Compound & Symmetry & Case & Theory & Remark & Result \\
\hline
CaY2ZrO6 & R3 & Cd substituting for Y (site 2 of 2), 1 in 8 & PBEsol & - & total magnetic moment per cell 0.998 μ_B; largest single-site spin moment (m$_{max}$) 0.140 μ_B \\
Ac2FeN3 & Immm & Ti substituting for Fe, 1 in 6 & PBEsol & doubtful: the moment doesn't fit the electron count, so bands are partly filled on this k-mesh & total magnetic moment per cell 3.482 μ_B; largest single-site spin moment (m$_{max}$) 2.112 μ_B \\
Ba$_{4}$BO$_{7}$ & P1 & well-separated dopants & optB86b-vdW & - & total magnetic moment per cell 1.928 μ_B; largest single-site spin moment (m$_{max}$) 0.128 μ_B \\
AlZnAsS & R3m & Cd$_\text{Al}$ defect, on 1 of 16 sublattice sites & PBEsol & doubtful & total magnetic moment per cell 0.421 μ_B; largest single-site spin moment (m$_{max}$) 0.037 μ_B \\
CuAsF5 & C2/c & S substituting for F (next to 1 As), 1 in 20 & rVV10 & not the ground state & total magnetic moment per cell 3 μ_B; largest single-site spin moment (m$_{max}$) 0.711 μ_B \\
MgV4S8 & F-43m & P substituting for S (4-fold site), 1 in 32 & r²SCAN+rVV10 & - & total magnetic moment per cell 23 μ_B; largest single-site spin moment (m$_{max}$) 1.506 μ_B \\
Ge$_{2}$As$_{2}$Te$_{5}$ & P-3m1 & Re$_\text{Ge}$ defect, Re doping level: 12.5% & TASK & doubtful: the moment doesn't fit the electron count, so bands are partly filled on this k-mesh & total magnetic moment per cell 1.444 μ_B; largest single-site spin moment (m$_{max}$) 1.263 μ_B \\
delafossite silver indium oxide & R-3m & Rh$_\text{Ag}$ defect, on 1 of 7 sublattice sites & TASK & - & total magnetic moment per cell 2 μ_B; largest single-site spin moment (m$_{max}$) 1.752 μ_B \\
Al$_{3}$GaIn$_{4}$P$_{8}$ & Cm & neutral Vac$_\text{In}$ defect (site 3 of 3), 32-atom host supercell & AM05 & doubtful: the moment doesn't fit the electron count, so bands are partly filled on this k-mesh & total magnetic moment per cell 0.555 μ_B; largest single-site spin moment (m$_{max}$) 0.067 μ_B \\
chalcopyrite cadmium germanium phosphide & I-42d & Ta$_\text{Ge}$ defect, on 1 of 8 sublattice sites & r2SCAN & - & total magnetic moment per cell 1 μ_B; largest single-site spin moment (m$_{max}$) 0.446 μ_B \\
monoclinic LaTaO4 & P21/c & Sn substituting for Ta, 25% Sn & r2SCAN & - & total magnetic moment per cell 1 μ_B; largest single-site spin moment (m$_{max}$) 0.188 μ_B \\
RhBO$_{3}$ & R-3c & Pt$_\text{Rh}$ defect, on 1 of 8 sublattice sites & r2SCAN & - & total magnetic moment per cell 0.999 μ_B; largest single-site spin moment (m$_{max}$) 0.495 μ_B \\
Rb2SeBr4 & I4/mmm & S substituting for Br, 1 in 16 & r²SCAN+D3(BJ)-ATM & - & total magnetic moment per cell 1 μ_B; largest single-site spin moment (m$_{max}$) 0.283 μ_B \\
antiperovskite SnCa$_{3}$O & - & Bi$_\text{Sn}$ defect, Bi doping level: 12.5% & HSE06 & doubtful & total magnetic moment per cell 0.262 μ_B; largest single-site spin moment (m$_{max}$) 0.006 μ_B \\
zirconium trisulfide & P2$_{1}$/m & Fe$_\text{S}$ defect (site 1 of 3), Fe doping level: 8.33% & SCAN+rVV10 & - & total magnetic moment per cell 2 μ_B; largest single-site spin moment (m$_{max}$) 2.516 μ_B \\
tavorite-type CoLiSO$_{4}$F & - & Bi$_\text{Co}$ defect (site 1 of 2), on 1 of 4 sublattice sites & LDA & - & total magnetic moment per cell 8 μ_B; largest single-site spin moment (m$_{max}$) 2.379 μ_B \\
two-layer pseudowollastonite (calcium metasilicate) & - & B$_\text{Si}$ defect (site 1 of 2), on 1 of 6 sublattice sites & r²SCAN+rVV10 & - & total magnetic moment per cell 1 μ_B; largest single-site spin moment (m$_{max}$) 0.328 μ_B \\
MnLaSbO$_{6}$ & P312 & neutral Cu$_\text{i}$ defect, 27-atom host supercell & PBEsol & - & total magnetic moment per cell 8 μ_B; largest single-site spin moment (m$_{max}$) 2.316 μ_B \\
wadsleyite (Mg2SiO4) & Imma & Mn substituting for Mg (site 1 of 3), 1 in 8 & r²SCAN+rVV10 & - & total magnetic moment per cell 5 μ_B; largest single-site spin moment (m$_{max}$) 4.311 μ_B \\
GaAlBN3 & P21 & Ge substituting for B, 1 in 6 & r²SCAN+D3(BJ) & - & total magnetic moment per cell 1 μ_B; largest single-site spin moment (m$_{max}$) 0.144 μ_B \\
alpha-NiK$_{3}$O$_{2}$ & - & neutral H$_\text{i}$ defect, 24-atom host supercell & PBEsol & doubtful: the moment doesn't fit the electron count, so bands are partly filled on this k-mesh & total magnetic moment per cell 4.875 μ_B; largest single-site spin moment (m$_{max}$) 0.844 μ_B \\
MgK$_{2}$C$_{2}$O$_{6}$ & R-3m & Ga$_\text{Mg}$ defect, on 1 of 4 sublattice sites & rev-vdW-DF2 & - & total magnetic moment per cell 0.999 μ_B; largest single-site spin moment (m$_{max}$) 0.444 μ_B \\
MgZnSSe & Cm & P substituting for Se (next to 4 Zn), 11.1% P & r2SCAN & doubtful & total magnetic moment per cell 1 μ_B \\
rubidium carbodiimide & C2/m & neutral Rb$_\text{i}$ defect, 35-atom host supercell & r2SCAN & - & total magnetic moment per cell 1 μ_B; largest single-site spin moment (m$_{max}$) 0.045 μ_B \\